Calculated properties

compound  system  theory  remark  ΔEB(O 1s) with respect to the pristine-film O average [eV]
amorphous InGaZnO4 of low density (4.75 g/cm³)  O atom (neighbours Ga at 1.83 Å (which has 4 O), Ga at 1.84 Å (4 O), Zn at 1.99 Å (4 O)), defect-free, quenched sample 1  r2SCAN ΔSCF  not checked against measurements; a learned potential made the glass  0.54